Relaxed structures from a DFT study of a free-standing (011) film of 12 cation layers cut from polar orthorhombic (Pca21) ZrO2; polar axis c, bare

They can include metastable forms, forms that only their symmetry keeps from distorting, and reference structures, such as a clean host or a free molecule. Many lattices were held, and may come from another functional. Learned potentials proposed many of the starting structures, and made any amorphous part.

A film (48 O and 24 Zr atoms), relaxed in r2SCAN+rVV10:
72
Lattice="5.2732 0 0 0 7.1749 0 0 0 35.1" pbc="T T F"
O 5.173 1.391 6.993
O 4.143 4.859 7.538
Zr 0.236 3.252 7.759
Zr 5.099 6.806 7.942
O 1.242 5.226 8.125
O 2.167 2.784 8.227
O 3.369 6.97 8.929
Zr 2.887 4.779 9.223
O 4.708 3.106 9.542
O 0.716 0.367 9.57
Zr 2.415 1.465 9.847
O 2.271 3.38 10.624
O 4.099 5.338 11.032
O 1.417 5.53 11.226
Zr 0.286 3.745 11.379
O 3.54 1.004 11.502
O 0.95 1.708 11.698
Zr 0.094 7.052 11.657
O 4.119 3.432 12.894
Zr 2.844 5.295 12.9
Zr 2.532 1.907 13.188
O 1.422 3.766 13.214
O 4.494 6.441 13.379
O 1.725 7.026 13.359
O 3.852 1.585 14.737
O 1.234 1.88 14.911
Zr 5.117 3.554 14.882
O 3.322 4.712 14.958
Zr 0.189 0.045 15.082
O 0.744 5.237 15.463
O 4.131 6.984 16.607
O 1.518 0.071 16.74
Zr 2.828 1.717 16.701
O 4.573 2.974 16.777
Zr 2.524 5.363 16.773
O 1.903 3.411 17.197
O 3.822 5.165 18.391
O 1.194 5.434 18.545
Zr 5.146 7.063 18.545
O 3.41 1.209 18.597
Zr 0.155 3.592 18.619
O 0.789 1.617 18.959
O 4.139 3.377 20.22
O 1.49 3.626 20.337
Zr 2.789 5.265 20.296
Zr 2.502 1.793 20.385
O 4.513 6.577 20.414
O 1.858 6.996 20.752
O 3.794 1.59 22.003
O 1.173 1.832 22.148
Zr 0.118 0.008 22.229
Zr 5.113 3.459 22.205
O 3.367 4.745 22.206
O 0.753 5.213 22.545
O 4.062 6.944 23.792
Zr 2.742 1.701 23.863
O 1.427 0.04 23.963
Zr 2.437 5.364 23.95
O 4.493 2.938 24.071
O 1.795 3.403 24.353
O 3.768 5.11 25.518
O 3.327 1.154 25.79
O 1.2 5.427 25.81
Zr 5.041 6.995 25.778
Zr 0.027 3.59 26.033
O 0.713 1.606 26.213
Zr 2.37 1.765 27.428
Zr 2.707 5.299 27.36
O 3.875 3.325 27.458
O 4.487 6.329 27.518
O 1.396 3.623 27.655
O 2.049 7.093 28.107
